With r2SCAN on HSE06 geometries, we obtain for a Se substitutional next to Ni at an interstitial site (Se_{Si}–Ni_{i}) in c-Si (charge +1, spin 1/2, about Cs symmetry, nucleus: Si with 1 Ni at 2.31 Å, 3 Si at 2.34 to 2.36 Å and 1 Se at 2.68 Å, 4.21 Å from the atom with the most spin, mean of 2 alike) (remark: probably depends on the cell's size; the isotropic part lacks core polarization) a ²⁹Si isotropic hyperfine coupling constant of -21.3 MHz and an anisotropic ²⁹Si hyperfine constant b (A∥ = a + 2b) of -10.5 MHz.

Calculations on Au substituting for Si (AuSi) in 3C-SiC (3C polytype, charge +2, spin 1/2, about C3v symmetry, nucleus: Si with 4 C at 1.88 to 1.89 Å, 3.43 Å from the atom with the most spin, mean of 3 alike) with HSE06 (remark: the isotropic part lacks core polarization) yield a ²⁹Si isotropic hyperfine coupling constant of 2.55 MHz and an anisotropic ²⁹Si hyperfine constant b (A∥ = a + 2b) of -0.24 MHz.

Calculations on Al on Si's site next to interstitial Li in α-quartz SiO2 (P3221) (charge -1, spin 1/2, about C1 symmetry, nucleus: Si with 4 O at 1.65 to 1.73 Å, with the most spin) with HSE06 (remark: this charge is never the stable one; the isotropic part lacks core polarization) yield a ²⁹Si isotropic hyperfine coupling constant of -387 MHz and an anisotropic ²⁹Si hyperfine constant b (A∥ = a + 2b) of -23.3 MHz.

With PBEsol on HSE06 geometries, we obtain for Sc substituting for Si (ScSi) in β-Si3N4 (P63/m, no. 176) (charge 0, spin 1/2, about Cs symmetry, nucleus: Si with 4 N at 1.66 to 1.77 Å, 3.61 Å from the atom with the most spin, mean of 2 alike) (remark: the isotropic part lacks core polarization) a ²⁹Si isotropic hyperfine coupling constant of 3.48 MHz and an anisotropic ²⁹Si hyperfine constant b (A∥ = a + 2b) of -0.21 MHz.

Calculations on Mn at an interstitial site (Mn_{i}) in zincblende Si0.5Ge0.5 (an ordered alloy, charge +2, spin 5/2, about Td symmetry, nucleus: Si with 4 Ge at 2.40 Å, 4.63 Å from the atom with the most spin, mean of 12 alike) with r2SCAN on HSE06 geometries (remark: the isotropic part lacks core polarization) yield a ²⁹Si isotropic hyperfine coupling constant of -1.59 MHz and an anisotropic ²⁹Si hyperfine constant b (A∥ = a + 2b) of -0.23 MHz.